Formula  Case  Functional  Remark  Thermochemical threshold at 0 K [eV]
polar dissociation of an isolated CHF2O molecule to COF2⁺ and H⁻ by electron impact  parent molecule: difluoromethoxy radical  PBE0-D3(BJ)//ωB97X-D3(BJ)  not checked against measurements  12.38
gas-phase dissociative electron attachment e⁻ + RhCp(N2) → Rh(N2)⁻ + Cp  -  B2GP-PLYP-D3(BJ)//ωB97X-D3(BJ)  not checked against measurements; a ground state's spin is unsure  1.96